Computed values

With RPBE, we obtain for the CsCl-type NiAl Σ75 (3 $\bar{4}$ 0)/(2 $\bar{1}$1 10) asymmetric grain boundary (52.2°) decorated with O interstitials (ML-potential energy ranking 45 of 141 (1 = lowest energy), solute loading 0.81 atoms per nm²) (remark: not checked against measurements) an E(segregated) − E(most stable site in bulk NiAl) of -0.90 eV.